Q: What does r2SCAN+rVV10 give for Ti<sub>2</sub>V<sub>4</sub>O<sub>9</sub> (P-3c1)?
A: The bulk modulus is 224 GPa.

Q: What does HSE06 give for SrGaO(BO<sub>3</sub>) (Pnma)?
A: The net magnetic moment is 0.00 μB per atom.

Q: What does the Wannier-Mott model (on r2SCAN's masses and permittivity) give for Bi<sub>2</sub>OSe<sub>2</sub> (P4/nmm) (remark: by the Wannier-Mott model)?
A: The calculated binding energy of the exciton that the optical gap counts is 0.01 eV.

Task: estimate the r2SCAN result for MoAlSi (P3<sub>2</sub>12).
Answer: density 5.90 g/cm³, energy above competing phases 17 meV/atom, cohesive energy 5.03 eV/atom and states at Fermi level 0.54 per eV per atom

Q: What does r2SCAN give for β-La (NM calculation)?
A: The density is 6.25 g/cm³, the cohesive energy is 3.92 eV/atom and the states at Fermi level is 1.967 per eV per atom.
When La (P63/mmc) is measured, the cohesive energy is 431 kJ/mol (heat of atomisation). When La (β (cubic), Fm-3m) is measured, the density is 6.17 g/cm³.

Q: What does r2SCAN give for the (10-11) surface of Ru3Ir (P63/mmc)?
A: The surface energy is 3.26 J/m².

Q: What does PET-MAD, on structures that it relaxed and DFT didn't give for the (10-10) wurtzite InP surface (remark: on (10−10), next to In and P)?
A: The barrier to splitting gaseous H2 by a learned potential, which relaxed the structures is 0.77 eV, the transition-state energy for splitting H2 by a learned potential, which relaxed the structures is 0.77 eV and the energy of H2's fragments side by side by a learned potential, which relaxed the structures is -0.08 eV.

Q: What does r2SCAN give for the (151) ScGe<sub>2</sub> surface (Cmcm)?
A: The surface energy is 1.13 J/m².